Simulation summary

| compound | space group | theory | result |
|---|---|---|---|
| HfZr2MoN4 | P3m1 | PET-OMat-S (machine-learned potential) | compression modulus 248 GPa |
| Mg2Ge2As3P | C2 | PBEsol | me* 0.09 m_0 |
| ScW2B4 | Immm | PBEsol | elastic-constant Debye temperature TD 715.5 K |
| Ti4Ir | I4/m | HSE06 | compression modulus 157 GPa |